Computed values

GGA-PBE gives MnCo$_{7}$ (Cmm2) (+3% strain applied along the [100] axis) an electronic DOS in a window of about ±0.2 eV centered on the Fermi energy of 1.256 states/eV per atom, a spin polarization ratio near the Fermi energy of -30.61 %, a highest spin moment of any atom of 2.669 Bohr magnetons, an energy difference ΔE with respect to the unstrained lattice of 5.474 meV atom⁻¹ and a tension-positive uniaxial stress of 4.179 GPa.